Calculated properties

An O atom (neighbours Ga at 1.82 Å (which has 4 O), Ga at 1.94 Å (5 O), Zn at 1.99 Å (4 O)) in a-InGaZnO4 (cooling rate 270 K/ps) (sample 8, generated by quenching, no defect introduced, smeared by 1 eV, energy axis anchored to the peak position measured for ZnO) was studied in LAK with a full core hole on r²SCAN geometries (remark: such values missed their lab check; a learned potential made the glass), where its onset energy of the oxygen K-edge NEXAFS spectrum at the 0.25 Mb level equals 531.83 eV, its O K-edge XAS centroid (528–548 eV) equals 539.12 eV, its energy of the 1st of 4 peaks in the oxygen K-edge X-ray absorption spectrum equals 534.0 eV, its E_peak (O K-edge XAS, 2nd of 4 peaks) equals 536.5 eV, its O K-edge absorption peak energy (3rd of 4 peaks) equals 539.0 eV and its O K-edge XAS peak position (4th of 4 peaks) equals 542.9 eV.

A hydroxyl's O at interstitial H (charge +1) in amorphous In-Zn-O with In:Zn = 2:1 was studied in LAK with a full core hole on r²SCAN geometries (remark: such values missed their lab check; a learned potential made the glass; some sites aren't minima in HSE06; some sites include a lasting rearrangement of the glass), where its O K-edge XAS onset energy averaged over 32 sites (at a cross section of 0.25 Mb, broadened by 1 eV, aligned to the experimental ZnO peak) equals 533.30 eV, its min E_onset of the O K edge (32 sites, σ_abs = 0.25 Mb, broadening 1 eV, aligned to exp. ZnO peak) equals 532.43 eV, its upper end of the range of oxygen K-edge onsets across 32 sites (defined at 0.25 Mb, 1 eV spectral broadening, energy axis calibrated with the measured ZnO peak) equals 534.02 eV, its SD (1σ) of the O K-edge XANES onset energy over 32 sites equals 0.40 eV, its photon energy at which the O K-edge absorption cross-section rises to 0.25 Mb (mean of the 5 sites where the absorber is bonded to 2 In, 1 eV broadening, calibrated on the experimental ZnO peak) equals 532.97 eV and its mean O K-edge onset energy of the 10 sites coordinated by 2 In and 1 Zn (at a cross section of 0.25 Mb, 1 eV broadening, aligned to the experimental ZnO peak) equals 533.41 eV.

An O atom (neighbours In at 2.09 Å (which has 6 O), In at 2.10 Å (5 O), In at 2.11 Å (6 O)) in amorphous In-Ga-Zn-O (In:Ga:Zn = 4:1:1) (sample 5, generated by quenching, no defect introduced, smeared by 1 eV, energy axis anchored to the peak position measured for ZnO) was studied in r²SCAN with a full core hole (remark: such values missed their lab check; a learned potential made the glass), where its onset energy of the oxygen K-edge NEXAFS spectrum at the 0.25 Mb level equals 531.39 eV, its O K-edge XAS centroid (528–548 eV) equals 538.07 eV, its energy of the 1st of 2 peaks in the oxygen K-edge X-ray absorption spectrum equals 533.1 eV and its E_peak (O K-edge XAS, 2nd of 2 peaks) equals 537.8 eV.

Within r²SCAN with a full core hole, an O atom (neighbours In at 2.06 Å (which has 5 O), In at 2.15 Å (6 O), In at 2.25 Å (5 O)) in amorphous In-Ga-Zn oxide (In:Ga:Zn = 4:2:3) (defect-free, quenched sample 6, 1 eV broadening, energy scale calibrated to ZnO's measured peak) (remark: such values missed their lab check; a learned potential made the glass) is found to have an onset energy of the oxygen K-edge NEXAFS spectrum at the 0.25 Mb level of 530.96 eV, an O K-edge XAS centroid (528–548 eV) of 538.24 eV, an energy of the 1st of 5 peaks in the oxygen K-edge X-ray absorption spectrum of 532.9 eV, an E_peak (O K-edge XAS, 2nd of 5 peaks) of 536.3 eV, an O K-edge absorption peak energy (3rd of 5 peaks) of 541.9 eV and an O K-edge XAS peak position (4th of 5 peaks) of 544.7 eV.

Within r²SCAN with a full core hole, an O atom (neighbours Ga at 1.83 Å (which has 4 O), In at 2.10 Å (5 O), In at 2.26 Å (5 O)) in amorphous In-Ga-O with In:Ga = 1:2 (sample 4, generated by quenching, no defect introduced, smeared by 1 eV, energy axis anchored to the peak position measured for ZnO) (remark: such values missed their lab check; a learned potential made the glass) is found to have an onset energy of the oxygen K-edge NEXAFS spectrum at the 0.25 Mb level of 532.15 eV, an O K-edge XAS centroid (528–548 eV) of 538.04 eV, an energy of the 1st of 3 peaks in the oxygen K-edge X-ray absorption spectrum of 533.6 eV, an E_peak (O K-edge XAS, 2nd of 3 peaks) of 536.0 eV and an O K-edge absorption peak energy (3rd of 3 peaks) of 544.7 eV.

An O atom (neighbours Ga at 1.85 Å (which has 4 O), Ga at 1.86 Å (4 O), Ga at 1.98 Å (4 O)) in amorphous Ga-Zn-O with Ga:Zn = 2:1 (sample 7, generated by quenching, no defect introduced, smeared by 1 eV, energy axis anchored to the peak position measured for ZnO) was studied in r²SCAN with half a core hole (remark: such values missed their lab check; a learned potential made the glass), where its onset energy of the oxygen K-edge NEXAFS spectrum at the 0.25 Mb level equals 532.90 eV, its O K-edge XAS centroid (528–548 eV) equals 539.22 eV, its energy of the 1st of 2 peaks in the oxygen K-edge X-ray absorption spectrum equals 536.2 eV and its E_peak (O K-edge XAS, 2nd of 2 peaks) equals 538.8 eV.

Within r²SCAN with half a core hole, an O atom (neighbours Ga at 1.82 Å (which has 4 O), In at 2.09 Å (6 O), In at 2.09 Å (5 O)) in amorphous In-Ga-Zn-O (In:Ga:Zn = 3:1:1) (sample 7, generated by quenching, no defect introduced, smeared by 1 eV, energy axis anchored to the peak position measured for ZnO) (remark: such values missed their lab check; a learned potential made the glass) is found to have an onset energy of the oxygen K-edge NEXAFS spectrum at the 0.25 Mb level of 532.00 eV, an O K-edge XAS centroid (528–548 eV) of 538.85 eV, an energy of the 1st of 2 peaks in the oxygen K-edge X-ray absorption spectrum of 534.0 eV and an E_peak (O K-edge XAS, 2nd of 2 peaks) of 539.1 eV.

An O atom (neighbours Ga at 1.91 Å (which has 5 O), Zn at 1.97 Å (4 O), Zn at 2.01 Å (5 O), Zn at 2.06 Å (4 O)) in amorphous In-Ga-Zn-O (In:Ga:Zn = 2:1:2) (sample 5, generated by quenching, no defect introduced, smeared by 1 eV, energy axis anchored to the peak position measured for ZnO) was studied in r²SCAN with a full core hole (remark: such values missed their lab check; a learned potential made the glass), where its onset energy of the oxygen K-edge NEXAFS spectrum at the 0.25 Mb level equals 532.59 eV, its O K-edge XAS centroid (528–548 eV) equals 538.89 eV, its energy of the 1st of 3 peaks in the oxygen K-edge X-ray absorption spectrum equals 534.4 eV, its E_peak (O K-edge XAS, 2nd of 3 peaks) equals 539.9 eV and its O K-edge absorption peak energy (3rd of 3 peaks) equals 544.2 eV.

Within r²SCAN with half a core hole, the O atom (of those within 4 Å) whose 1s level changes most at an O vacancy (charge +2) in amorphous In-Ga-Zn-O (In:Ga:Zn = 2:1:1) (remark: such values missed their lab check; a learned potential made the glass; some sites aren't minima in HSE06; some sites include a lasting rearrangement of the glass) is found to have a mean O K-edge onset energy of the 3 sites coordinated by 2 In and 2 Zn (at a cross section of 0.25 Mb, 1 eV broadening, aligned to the experimental ZnO peak) of 531.04 eV, a mean O K-edge onset energy of the 3 sites coordinated by 3 In and 1 Ga (at a cross section of 0.25 Mb, 1 eV broadening, aligned to the experimental ZnO peak) of 531.26 eV, a 6-site average of the K-shell photoabsorption threshold E_th of O in a coordination environment of 1 In, 1 Ga and 1 Zn (0.25 Mb crossing, 1 eV smearing, calibrated to the experimental ZnO peak position) of 531.50 eV, an O K-edge NEXAFS centroid position (528 to 548 eV, broadened by 1 eV, energy axis calibrated on the experimental ZnO peak, mean of 34 absorbing sites) of 538.68 eV, a spectral centre of mass of the O K-edge absorption (528 to 548 eV, 1 eV smearing, calibrated using the measured peak of ZnO, minimum among 34 sites) of 538.07 eV and a spectral centre of mass of the O K-edge absorption (528 to 548 eV, 1 eV smearing, calibrated using the measured peak of ZnO, maximum among 34 sites) of 539.28 eV.

An O atom (of a hydroxyl; neighbours In at 2.26 Å (which has 6 O), In at 2.32 Å (6 O); H at 0.973 Å; 0.97 Å from the defect) at interstitial H (charge +1; as a hydroxyl; nearest metals In at 2.5 Å, Ga at 2.6 Å, In at 2.6 Å, Ga at 2.8 Å and In at 2.8 Å) in amorphous In-Ga-O with In:Ga = 2:1 (broadening of 1 eV, energy axis shifted so the ZnO peak matches experiment) was studied in r²SCAN with half a core hole (remark: such values missed their lab check; a learned potential made the glass), where its onset energy of the oxygen K-edge NEXAFS spectrum at the 0.25 Mb level equals 532.99 eV, its O K-edge XAS centroid (528–548 eV) equals 539.43 eV, its energy of the 1st of 2 peaks in the oxygen K-edge X-ray absorption spectrum equals 535.8 eV and its E_peak (O K-edge XAS, 2nd of 2 peaks) equals 539.5 eV.

Within LAK with a full core hole on r²SCAN geometries, an O atom (neighbours Ga at 1.85 Å (which has 4 O), Ga at 1.90 Å (4 O), Zn at 1.94 Å (4 O); 2.88 Å from the defect) at an O vacancy (charge +2; the missing O was bonded to 1 Ga and 3 Zn; nearest metals Zn at 2.1 Å, Ga at 2.3 Å, Zn at 2.5 Å, Zn at 2.7 Å and Zn at 2.9 Å) in amorphous Ga-Zn-O with Ga:Zn = 1:2 (broadening of 1 eV, energy axis shifted so the ZnO peak matches experiment) (remark: such values missed their lab check; a learned potential made the glass; includes a lasting rearrangement of the glass) is found to have an onset energy of the oxygen K-edge NEXAFS spectrum at the 0.25 Mb level of 532.58 eV, an O K-edge XAS centroid (528–548 eV) of 538.73 eV, an energy of the 1st of 2 peaks in the oxygen K-edge X-ray absorption spectrum of 534.3 eV and an E_peak (O K-edge XAS, 2nd of 2 peaks) of 537.5 eV.

A hydroxyl's O at interstitial H (charge +1) in amorphous In-Ga-Zn-O (In:Ga:Zn = 1:1:4) was studied in LAK with a full core hole on r²SCAN geometries (remark: such values missed their lab check; a learned potential made the glass; most sites include a lasting rearrangement of the glass), where its photon energy at which the O K-edge absorption cross-section rises to 0.25 Mb (mean of the 5 sites where the absorber is bonded to 3 Zn, 1 eV broadening, calibrated on the experimental ZnO peak) equals 533.65 eV, its O K-edge NEXAFS centroid position (528 to 548 eV, broadened by 1 eV, energy axis calibrated on the experimental ZnO peak, mean of 23 absorbing sites) equals 539.49 eV, its spectral centre of mass of the O K-edge absorption (528 to 548 eV, 1 eV smearing, calibrated using the measured peak of ZnO, minimum among 23 sites) equals 539.06 eV, its spectral centre of mass of the O K-edge absorption (528 to 548 eV, 1 eV smearing, calibrated using the measured peak of ZnO, maximum among 23 sites) equals 539.92 eV, its site-to-site scatter of the normalized first moment of the O K-edge absorption spectrum (1σ, 23 sites) equals 0.23 eV and its E_centroid (O K-edge XAS, 528–548 eV, 1 eV broadening, calibrated to expt. ZnO peak, avg. of the 4 sites bonded to 1 Ga + 2 Zn) equals 539.58 eV.